First-principles data

According to HSE06+D3(BJ), interstitial H near the interface of h-BN on monolayer MoS2 (3.6 Å into the h-BN from interface 2, bonded to 1 N at charge +1, bonded to 2 B at charge -1) (remark: one site in one model) has a net spin polarization N↑ − N↓ in charge state +1 of 0.00 Bohr magnetons, a minimum bond length at the H atom (H–N bond), charge state +1 of 1.036 Å and an IAO atomic charge of H for the defect in charge state +1 of 0.36 e. According to r2SCAN meta-GGA, Al on Ru's site in a stack of amorphous Al2O3 between Ru(0001) electrodes (in the electrode's outer plane at interface 1, at a site bonded to 1 O + 9 Ru, 10.5×10¹³ per cm²) (remark: one site in one model; not checked against measurements) has a ΔH<sub>f</sub> at the electrode Fermi level vs. fcc Al and hcp Ru of -1.89 eV. According to transition-state theory on PBE0-D3(BJ)//ωB97M-V, the gas-phase reaction MoO2I2 + H2 → MoO2HI + HI (remark: not checked against measurements) has a lg(k′/s⁻¹) at 200 °C and 100 Pa coreactant partial pressure, pseudo-first-order of -10.7, a lg(k′/s⁻¹) at 300 °C and 100 Pa coreactant partial pressure, pseudo-first-order of -8.1 and a lg(k′/s⁻¹) at 400 °C and 100 Pa coreactant partial pressure, pseudo-first-order of -6.2. According to r2SCAN+rVV10, polar orthorhombic (Pca21) Hf0.5Zr0.5O2 with Ce on 25% of the cation sites (stress-free, one quasi-random Hf12Zr12Ce8O64 cell) has a mean Z* of Ce of 5.55 e, a mean Z* of Hf of 5.37 e, a mean Z* of Zr of 5.46 e and a mean Z* of O of -2.72 e. According to r2SCAN with spin–orbit coupling + Boltzmann transport, CuAuSn in I4/mmm (remark: the same calculation in r2SCAN missed its lab check) has a ρ<sub>ph</sub> along the a axis at 295 K of 10.0 uOhm cm, a c-axis phonon-limited resistivity at 295 K of 17.9 uOhm cm and a phonon-limited electrical resistivity at 295 K, averaged over directions of 11.7 uOhm cm. According to r2SCAN meta-GGA, boron at an interstitial site in trimolybdenum silicide (Mo<sub>3</sub>Si) in Pm-3n (remark: not checked against measurements) has a relative formation energy of B (most stable site = 0) under extreme Mo-rich conditions, at which a native defect forms at no energy cost of 3.69 eV, a relative formation energy of B (most stable site = 0) under extreme Si-rich conditions, at which a native defect forms at no energy cost of 1.71 eV and an E<sub>f</sub> − E<sub>f</sub>,min for B sites at mid-range chemical potentials of 2.23 eV. According to r2SCAN+rVV10, non-polar orthorhombic (Pbcn) HfO2 with Sc on 6.25% of the cation sites, compensating vacancies on 1.56% of the O sites and uncompensated vacancies on 1.56% of the O sites (cell and ions relaxed to zero stress, single Hf<sub>30</sub>Sc<sub>2</sub>O<sub>62</sub> SQS cell) has an average Bader charge of Sc of 2.12 e, an average Bader charge of Hf of 2.69 e and an average Bader charge of O of -1.37 e. According to HSE06-D3(BJ)//r2SCAN+rVV10, the etch step (*N)2SiF2 + HF(g) + HF(g) → (*N)SiF3 + *NH + HF(g) (HF breaking the Si-N back bond, with a second HF as the proton's relay; once the site has reacted with 1 HF; the site also has a dative bond to *NH2) on β-Si3N4(0001) with 6.0 OH and 6.0 NH per nm² (1.50 nm² cell) (remark: one edge is a state of the slab's back; the surface is metastable, as it has a lower form) has a computed initial thin-slab band gap including surface states of 5.01 eV, a pre-reaction highest occupied energy level of the slab with respect to vacuum of -7.04 eV and a vacuum-aligned LUMO level of the starting slab of -2.03 eV. At the RPBE//rev-vdW-DF2 level, the reaction RhCl(CO)2* → Rh(CO)2* + Cl* on Rh(111) precovered with 3.0 Cl per nm² (1.01 nm² cell) shows an activation energy from the adsorbed reactant of 0.42 eV, a transition-state energy relative to the gas-phase reactant of -1.23 eV and a transition-state energy relative to that on the clean surface, both referenced to the gas phase of 0.50 eV. According to HSE06 ΔSCF on r2SCAN+rVV10 geometries, an N atom (in C10H24N3W; bonded to 2 C and W) of the adsorbed product of the step O-H* + W(NtBu)2(NMe2)2 → O-W(NtBu)2(NMe2)* + HNMe2 on (101) surface of α-cristobalite SiO<sub>2</sub> with a single-silanol density of 4.9 nm⁻² (coverage 0.61 × 10¹⁴ cm⁻²) (remark: not checked against measurements; the product may have lower forms) has a core-level N 1s binding-energy shift (relative to N bonded to 2 C and W in gaseous W(NtBu)2(NMe2)2) of 0.77 eV. According to r2SCAN+rVV10, a 5-layer stack of H-MoTe2 in AbA CaC AbA CaC AbA stacking (sites lettered from the bottom, anions in capitals) has an interlayer spacing between layers 1 and 2 from the bottom (nearest atomic planes) of 3.571 Å, an interlayer spacing between layers 2 and 3 from the bottom (nearest atomic planes) of 3.563 Å, an interlayer spacing between layers 3 and 4 from the bottom (nearest atomic planes) of 3.563 Å and an interlayer spacing between layers 4 and 5 from the bottom (nearest atomic planes) of 3.571 Å. At the HSE06 ΔSCF on r2SCAN+rVV10 geometries level, a surface Ga atom (bonded to 5 O; 2.1 Å below the adsorbate-free surface's top heavy atom) beside intact adsorbed InCl3 on am-InGaZnO<sub>4</sub> with a surface OH concentration of 6.9 per nm² (coverage 0.86 × 10¹⁴ cm⁻²) (remark: its lab check passed, but had no case like this; one small patch, and a learned potential made the glass; the surface is metastable, as it has a lower form; partly dissociated, with a bond stretched by over 18%; a bond of the surface opens) shows a ΔE<sub>B</sub>(Ga 2p3/2) relative to the substrate line of 0.15 eV. At the r2SCAN+rVV10 level, scandium-doped ZrO<sub>2</sub> in the polar Pca2_1 phase, Sc on 12.5% of cation sites with compensating V_O on 3.12% of O sites (cell and ions relaxed to zero stress, single Zr<sub>28</sub>Sc<sub>4</sub>O<sub>62</sub> SQS cell) (remark: the polar phase is strongly distorted) shows a mean Z* of Sc of 3.96 e, a mean Z* of Zr of 5.32 e and a mean Z* of O of -2.66 e. According to transition-state theory on HSE06-D3(BJ)//r2SCAN+rVV10, the reaction H* + H* → H2(g) (recombinative desorption) at two bonded surface atoms (Ga-H and N-H) on otherwise clean GaN(10-10), with one Al atom in the nearest like top site that isn't bonded to the site (A = 1.32 nm² per surface cell) (remark: r2SCAN+rVV10 missed its lab check on barriers) has a log10 of the rate constant in s⁻¹ at 700 °C of 0.9, a log10 of the rate constant in s⁻¹ at 900 °C of 3.1 and a log10 of the rate constant in s⁻¹ at 1100 °C of 4.6. According to r2SCAN meta-GGA, ruthenium monoaluminide (RuAl) in Pm-3m (under (001)[100] shear, all other stress components relaxed) (remark: past the first instability in r2SCAN) has a lowest vibrational frequency of a small supercell strained 17.5% in shear (rigid translations removed, imaginary shown as negative) of -1.40 THz, a lowest vibrational frequency of a small supercell strained 21% in shear (rigid translations removed, imaginary shown as negative) of -2.95 THz and a lowest vibrational frequency of a small supercell strained 24.5% in shear (rigid translations removed, imaginary shown as negative) of -3.58 THz. At the RPBE//r2SCAN+rVV10 level, gaseous GaF2(C2H5) (remark: only r2SCAN+rVV10 has a lab check's verdict) shows a dimerisation energy per dimer formed, with bound dimers negative of -1.12 eV. According to r2SCAN molecular dynamics, the recoil ejection of F from the surface of Si(100)-(2×1) surface with one OH and one H per dimer (all OH on one side of the dimer row) after substitution of F for OH at 0.8 sites/nm² (outward normal impulse on the fluorine atom, bound to 1 surface silicon atom and recessed 0.59 Å from the highest atom, recoil energy 6.737 eV, one trajectory in a 1.18 nm² cell at 0 K) has a spin moment inside the atomic spheres of the fluorine at 6.8 fs of 0.00 Bohr magnetons, a spin moment inside the atomic spheres of the fluorine at 14.87 fs of 0.00 Bohr magnetons, a spin moment inside the atomic spheres of the fluorine at 23.87 fs of 0.00 Bohr magnetons, a spin moment inside the atomic spheres of the fluorine at 34.37 fs of 0.40 Bohr magnetons, a spin moment inside the atomic spheres of the fluorine at 49.37 fs of 0.48 Bohr magnetons and a spin moment inside the atomic spheres of the fluorine at 64.37 fs of 0.51 Bohr magnetons. According to ωB97X-D3(BJ), gaseous Sr(C5Me5)⁻ (singlet, anion of: (pentamethylcyclopentadienyl)strontium) has a strontium–carbon distance (centre to ligand) of 2.826 Å. At the r2SCAN+rVV10 level, Co on W's site beside a vacancy of S in free-standing monolayer 2H-WS2 (remark: a lower bound, as the guest's own compounds aren't counted; not checked against measurements) shows an uncharged-defect formation energy (W-rich, μ_Co from bulk hcp Co) of 4.04 eV and an uncharged-defect formation energy (S-rich, μ_Co from bulk hcp Co) of 2.77 eV. At the harmonic transition-state theory on r2SCAN+rVV10//rev-vdW-DF2 level, the reaction BHCl2* → BCl2* + H* on Mo(321) (remark: the same calculation in rev-vdW-DF2 missed its lab check on barriers; a reactant or product has no intact minimum) shows a log10 of the rate constant of the forward reaction in s⁻¹ at 200 °C of 8.3, a log10 of the rate constant of the forward reaction in s⁻¹ at 300 °C of 9.2, a log10 of the rate constant of the forward reaction in s⁻¹ at 400 °C of 9.9 and a log₁₀ of the surface reaction probability per collision from the gas phase at 300 °C of 0.0. According to RPBE//rev-vdW-DF2, CH<sub>3</sub>CH<sub>2</sub>CH<sub>2</sub>CH<sub>2</sub> adsorbed on NiAl(110) exposing both Al and Ni atoms (remark: the same calculation in rev-vdW-DF2 missed its lab check) has an energy of formation from CH<sub>4</sub>(g) and H<sub>2</sub>(g) of 3.94 eV. According to r2SCAN meta-GGA, silicon diffusion by exchange with a vacancy in iridium (Ir) in Fm-3m (substitutional on the Ir site, paired with V_Ir) (remark: this method missed its lab check on differences between solutes) has an activation energy of diffusion with equilibrium vacancies of 3.20 eV and an activation energy of diffusion at a fixed vacancy concentration of 1.55 eV. At the transition-state theory with Eckart tunneling on CCSD(T)//ωB97X-D3(BJ) level, the gas-phase formation of SiCl<sub>3</sub>CH<sub>3</sub> and Al(CH<sub>3</sub>)<sub>2</sub>Cl from SiCl<sub>4</sub> and Al(CH<sub>3</sub>)<sub>3</sub> via ligand exchange (remark: not checked against measurements) shows a log10 rate constant (cm3 molecule-1 s-1, 100 °C, high-P limit) of -26.9, a log10 rate constant (cm3 molecule-1 s-1, 200 °C, high-P limit) of -24.4, a log10 rate constant (cm3 molecule-1 s-1, 300 °C, high-P limit) of -22.7 and a log10 rate constant (cm3 molecule-1 s-1, 400 °C, high-P limit) of -21.5. According to r2SCAN-D4//ωB97X-D3(BJ), SbO<sub>2</sub>⁺ formation from gas-phase SbO<sub>2</sub>Cl (e⁻ + SbO<sub>2</sub>Cl → SbO<sub>2</sub>⁺ + Cl + 2e⁻) (remark: not checked against measurements; a ground state's spin is unsure) has a 0 K thermochemical threshold energy of 12.59 eV.